First-principles data

Compound & Symmetry & Case & Functional & Result \\
\hline
OsSi & F-43m & - & r2SCAN+rVV10 & magnetic moment 0.0 μB/atom \\
CaO$_6$Pt$_2$Sn & P2/m & - & HSE06 & magnetic moment 0.0 μB/atom \\
chalcopyrite CdGeAs2 & I-42d & (100) surface & r2SCAN+rVV10 & surface energy per unit area 0.8 J/m2 \\
InNiSc$_2$ & Fm-3m & - & PBEsol & magnetic moment 0.0 μB/atom \\
MgZn2BeTe4 & I-4 & - & r2SCAN & formation energy per atom -0.6 eV/atom \\
Ba2PdTiO5 & P4/mmm & - & HSE06 & computed direct band gap 2.70 eV; computed electronic band gap E$_g$ with SOC included 2.47 eV \\
AgCs$_2$NbSe$_4$ & Fddd & - & r2SCAN+rVV10 & B$_0$ 18 GPa \\
MoO$_4$Tl & P-3 & - & r2SCAN & volume 18 A^3/atom \\
NiGa12O19 & R-3 & - & r2SCAN & G-modulus 83 GPa; Young's modulus 218 GPa \\
O$_6$V$_2$WZn & R3 & - & r2SCAN+U & max. atomic moment 2.04 μ_B; magnetization 0.00 T; E(lowest non-FM order) − E(FM) -3 meV per magnetic atom \\
As$_8$CdSi$_4$Zn$_3$ & P-4 & - & r2SCANh & computed electronic band gap E$_g$ with SOC included 1.81 eV; theoretical density 4.82 g cm⁻³; energy above the lowest-energy combination of other phases 10 meV atom⁻¹ \\
MoNb$_2$Se & P4/nmm & - & isotropic Eliashberg theory in PBEsol & isotropic Migdal–Eliashberg critical temperature 6.9 K \\